DFT results

Sc$_2$N in R$\bar{3}$m by r²SCAN => density 3.60 g/cm3, cohesive energy E$_c$ 5.70 eV atom⁻¹, DOS(E$_F$) 0.744 per eV per atom
Si$_8$BSb in I$\bar{4}$ by r²SCAN => density 3.06 g/cm3, cohesive energy E$_c$ 4.53 eV atom⁻¹
Rb2Au3Sb in R3m by GGA-PBE => density 6.98 g/cm3, E$_{compound}$ − E$_{competing}$ phases 51 meV/atom, cohesive energy E$_c$ 2.57 eV atom⁻¹
NbZn$_2$ in Fd$\bar{3}$m by r²SCAN => density 8.39 g/cm3, E$_{compound}$ − E$_{competing}$ phases -28 meV/atom, cohesive energy E$_c$ 3.34 eV atom⁻¹, DOS(E$_F$) 0.39 per eV per atom
Hf$_2$Bi in I4/mmm by rev-vdW-DF2 => density 13.36 g/cm3, E$_{compound}$ − E$_{competing}$ phases 81 meV/atom, DOS(E$_F$) 0.96 per eV per atom
NiThF$_6$ in R$\bar{3}$ by r²SCAN+U => density 7.62 g/cm3, E$_{compound}$ − E$_{competing}$ phases 115 meV/atom
Cs$_2$GaSbCl$_6$ in Fm$\bar{3}$m by r²SCAN+rVV10 => density 3.53 g/cm3, E$_{compound}$ − E$_{competing}$ phases 149 meV/atom, cohesive energy E$_c$ 3.12 eV atom⁻¹
CaMgPb2 in Fm-3m by r²SCAN => density 7.19 g/cm3, E$_{compound}$ − E$_{competing}$ phases 88 meV/atom, cohesive energy E$_c$ 2.72 eV atom⁻¹, DOS(E$_F$) 0.38 per eV per atom
Bi$_3$O$_2$SCl$_3$ in Pm by r²SCAN+rVV10 => density 6.88 g/cm3, cohesive energy E$_c$ 3.49 eV atom⁻¹
BaGe$_2$ in Cmcm by r²SCAN => density 5.40 g/cm3, cohesive energy E$_c$ 3.60 eV atom⁻¹, DOS(E$_F$) 0.642 per eV per atom; vs measured: BaGe2 (orthorhombic BaSi2 type, Pnma): density = 5.14 g/cm³
pyrochlore Tl$_2$Mn$_2$O$_7$ by r²SCAN+U => density 8.58 g/cm3, E$_{compound}$ − E$_{competing}$ phases -29 meV/atom
MgTeCl6 in P-31m by r²SCAN+rVV10 => density 2.83 g/cm3, E$_{compound}$ − E$_{competing}$ phases 6 meV/atom, cohesive energy E$_c$ 2.86 eV atom⁻¹
TiHg4 in Im-3m by GGA-PBEsol => density 10.80 g/cm3, DOS(E$_F$) 0.86 per eV per atom
Tl$_4$SnS$_3$ in I4cm by r²SCAN+rVV10 => density 7.93 g/cm3, E$_{compound}$ − E$_{competing}$ phases 47 meV/atom, cohesive energy E$_c$ 3.14 eV atom⁻¹; vs measured: Tl4SnS3 (P4/ncc): density = 7.85 g/cm³ (directly measured density)
PbHgI4 in C2/m by rev-vdW-DF2 => density 6.40 g/cm3, E$_{compound}$ − E$_{competing}$ phases 32 meV/atom
CuHgSeI in Pna2$_1$ by r²SCAN+rVV10 => density 7.07 g/cm3, E$_{compound}$ − E$_{competing}$ phases 14 meV/atom, cohesive energy E$_c$ 2.50 eV atom⁻¹